Simulation summary

At the HSE06 ΔSCF on r2SCAN geometries level, As on Te's site next to As on Te's site in zinc-blende CdTe in F-43m (charge +2, atom: As with 1 As at 2.45 Å, 2 Cd at 2.63 to 2.86 Å and 1 Te at 2.71 Å, part of the defect) (remark: such values missed their lab check) shows an As 3d core-level binding energy shift relative to substitutional As on the Te site in charge state -1 of 2.28 eV.
According to HSE06 ΔSCF, an As atom (bonded to 1 Si at 2.34 Å, 1 Ga at 2.54 Å and 1 In at 2.73 Å; bonded to the added Si; 0.6 Å into the In0.5Ga0.5As from the interface) at a Ga dangling bond (backed by three As) with Si in place of the Ga (charge +2; 1.4 Å into the In0.5Ga0.5As from the interface) in a stack of Al2O3-covered In0.5Ga0.5As(110) (remark: atoms' shifts narrowly missed their lab check; one small model of the interface; the alloy is an ordered stand-in) has an As 3d binding energy shift referenced to the average in the interior of defect-free In0.5Ga0.5As of 0.86 eV.
According to PBEsol ΔSCF on r2SCAN geometries, the Mg_Ga-Te_As associate in ZB GaAs (charge 0, atom: As with 3 Ga at 2.42 to 2.43 Å and 1 Mg at 2.51 Å, 2.5 Å from the defect) (remark: such values missed their lab check; one k-point can split like atoms by about 0.3 eV) has an As 3d core-level shift relative to the perfect crystal of -0.40 eV.
According to r2SCAN ΔSCF, the As_Si-Be_Si associate in 4H-SiC (4H polytype, charge -1, on the Si site with 4 C at 1.89 to 1.90 Å, atom: As with 4 C at 1.88 to 1.95 Å, part of the defect) (remark: such values missed their lab check) has an As 3d core-level binding energy shift relative to substitutional As on the Si site in charge state +1 of -0.96 eV, an As 3d initial-state CLS vs. As_Si (q = +1) of -0.95 eV and a final-state screening term in ΔE_B(As 3d) relative to As_Si(q = +1) of -0.01 eV.
At the HSE06 ΔSCF on r2SCAN geometries level, a vacancy of As next to interstitial H in zinc-blende AlAs in F-43m (charge -2, atom: As with 4 Al at 2.44 to 2.91 Å, 2.2 Å from the defect) (remark: such values missed their lab check; one k-point can split like atoms by about 0.3 eV) shows an As 3d core-level shift relative to the perfect crystal of -1.05 eV.